{"formula": "InSbNP", "sg": "P3m1", "case": "-1% biaxial strain in the (0001) plane", "xc": "r2SCAN+D3(BJ)", "calculated energy band gap [eV]": 0.37}